Computed values

Crystal	Symmetry	Case	Functional	Remark	Formation energy [eV]
NaCl-type InTe	-	neutral tellurium-on-indium antisite defect, 32-atom cell, Te-rich growth conditions	MACE-MPA-0 (machine-learned potential)	-	0.17
YNbO4	P21	neutral niobium-on-yttrium antisite defect, 24-atom supercell, referenced to the pure elements	SevenNet-0+D3(BJ) (machine-learned potential)	-	3.59
Zn2SSe	P-4m2	neutral Se-on-S antisite, under +3% of biaxial strain in the (001) plane, 32-atom cell, from the pure elements	SCAN	doubtful: it includes the strain energy of another functional's geometry	0.17
GeSiO4	C2221	neutral oxygen vacancy (site 1 of 2), 24-atom supercell, referenced to the pure elements	GGA-PBEsol	doubtful: it includes the strain energy of another functional's geometry	3.87
TiNbSi4	Amm2	neutral niobium-on-titanium antisite defect, 30-atom supercell, referenced to the pure elements	GGA-PBE	doubtful: it includes the strain energy of another functional's geometry	0.61
MgGeN2	R-3m	neutral magnesium vacancy, 28-atom supercell, referenced to the pure elements	GGA-PBE	-	4.95
Ga3Li	R-3m	neutral interstitial hydrogen atom, 36-atom supercell at -1.6% equibiaxial strain parallel to (111), Ga-rich growth conditions	GGA-PBE	-	0.79
α-ThSi2-type LaSi2	-	neutral silicon vacancy, 30-atom cell, La-rich growth conditions	r²SCAN	-	-0.76
Ga4TeSe3	P3m1	neutral H interstitial, 32-atom cell, from the pure elements	rev-vdW-DF2	doubtful: it includes the strain energy of another functional's geometry	1.30
K2GeAs2	Ibam	neutral germanium vacancy, 30-atom supercell, referenced to the pure elements	GGA-PBE	-	3.16
ZrTi3O8	P1	neutral interstitial lithium atom, 24-atom supercell, referenced to the pure elements	GGA-PBE	-	-0.27
GeSi2N4	R3m	neutral silicon vacancy (4-fold site), 28-atom supercell, referenced to the pure elements	MACE-MPA-0 (machine-learned potential)	-	7.67
2H-GaS	-	neutral gallium vacancy, 32-atom cell, Ga-rich growth conditions	PET-OMat-S (machine-learned potential)	doubtful: it includes the strain energy of another functional's geometry	3.05
NiGa2S4	-	neutral gallium vacancy in a sheet, 28-atom supercell, referenced to the pure elements	r²SCAN	-	4.09
fluorite-type PtSn2	-	neutral tin vacancy, 24-atom cell, Sn-rich growth conditions	r²SCAN	doubtful	0.64
FePI	Pmn21	neutral phosphorus vacancy, 24-atom supercell, referenced to the pure elements	LDA	doubtful: it includes the strain energy of another functional's geometry	3.13
KCu3O2	R-3m	neutral copper vacancy, 24-atom supercell, referenced to the pure elements	GGA-PBEsol	-	-0.28
LiIrAl2	Fm-3m	neutral Li vacancy, 32-atom cell, from the pure elements	PET-OMat-S (machine-learned potential)	-	0.59
face-centered cubic Pd	-	neutral interstitial hydrogen atom, 27-atom supercell, referenced to the pure elements	GGA-PBE	-	-0.12
SiGe	P1	neutral germanium-on-silicon antisite defect (site 2 of 6), 36-atom cell, Si-rich growth conditions	GGA-PBE	-	-0.05
rock-salt TiN	Fm-3m	neutral titanium vacancy, 32-atom cell, Ti-rich growth conditions	PET-MAD-S 1.6 (machine-learned potential)	-	3.27
K4ZnP2	R-3m	neutral potassium vacancy (10-fold site), +1% biaxial (0001) strain, 28-atom supercell, elemental reference states	GGA-PBE	doubtful: it includes the strain energy of another functional's geometry	1.60
Sb6SeTe8	P1	neutral tellurium vacancy (site 5 of 8), 30-atom supercell, referenced to the pure elements	PBEsol+D3(BJ)	doubtful: it includes the strain energy of another functional's geometry	1.81
Mo2SSe2Te	P3m1	neutral tellurium self-interstitial, 24-atom supercell, referenced to the pure elements	PET-OMAD-S+D3(BJ) (machine-learned potential)	-	3.96